Computed values

Within DFT (PBEsol), CdZnAlGa3O8 [R3m] is found to have an effective mass of electrons of 0.24 m_e.

Within r2SCAN+SOC, a thin (110)-oriented layer of titanium nickel germanide TiNiGe<sub>2</sub> (ca. 10 Å thick, in the ordered crystal's own setting, outermost Ni sites occupied by Pt) is found to have a workfunction of 4.6 eV.

cubic AlB<sub>3</sub>P<sub>4</sub> [P-43m, #215] was studied in SevenNet-l3i5 (machine-learned potential), where its bulk elastic modulus equals 187 GPa.

Within MACE-MPA-0 (machine-learned potential), CrB-type vanadium monoboride(001) surface (d<sub>slab</sub> = 7.4 Å) is found to have a surface energy of 3.9 J m⁻².

tetragonal ordered SrZr<sub>0.5</sub>Hf<sub>0.5</sub>O<sub>3</sub> [I4/m, #87] was studied in DFT (PBEsol), where its formation energy from the elements equals -3.4 eV per atom.

Within HSE03, a nanosheet of HfSSe (with +2.4% equibiaxial strain applied in the sheet plane) (remark: doubtful) is found to have an ionization potential (IP) of 6.4 eV.

Within DFT (r2SCAN), cubic Zn (zinc) [Fm-3m, #225] is found to have a DOS within ~0.4 eV of E<sub>F</sub> of 0.297 states/eV per atom.

A nanosheet of tetragonal ZnCl<sub>2</sub> (zinc chloride) [P4<sub>2</sub>/nmc, #137] (5L) was studied in PBE+D3(BJ), where its ionization potential (IP) equals 7.7 eV.

Within MACE-MPA-0 (machine-learned potential), monoclinic ordered Co<sub>2</sub>Hf<sub>0.5</sub>Zr<sub>0.5</sub>Si<sub>2</sub> [C2/m, #12] is found to have a formation energy from the elements of -0.8 eV per atom.

Within DFT (PBE), monoclinic GaAlO<sub>3</sub>(100) surface (d<sub>slab</sub> = 5.8 Å) is found to have an ionization potential (IP) of 6.9 eV.

A thin (010)-oriented layer of PbCO<sub>3</sub> (lead carbonate) (about 8 Å thick, with selenium in place of the outermost oxygen) was studied in HSE06@PBE, where its calculated band-gap energy equals 2.7 eV.

A neutral vacant Zr site (VZr) (site 1 of 2) in orthorhombic ordered Zr<sub>0.5</sub>Ti<sub>0.5</sub>N [Cmmm, #65] (32-site supercell) was studied in DFT (PBEsol), where its DOS within ~0.4 eV of E<sub>F</sub> equals 0.358 states/eV per atom.

orthorhombic hafnium tin oxide HfSnO<sub>4</sub>(010) surface [Cmmm, #65] (d<sub>slab</sub> = 13.6 Å) was studied in DFT (PBE), where its ionization potential (IP) equals 7.5 eV.

Within DFT (PBE), tetragonal yttrium indium nitride YInN<sub>2</sub>(110) surface [P4/mmm, #123] (d<sub>slab</sub> = 9.6 Å) is found to have a mean nearest-neighbour distance of 2.338 Å, a distance between the top and bottom atomic planes of the slab of 7.228 Å and a shortest interatomic distance of 2.303 Å.

Within DFT (r2SCAN), the (110) surface of zinc-blende BP [F-43m] (6.4 Å film) is found to have an ionization potential (IP) of 6.0 eV.

Cd2HgZnS4 [P3m1] was studied in DFT-LDA, where its bulk elastic modulus equals 71 GPa.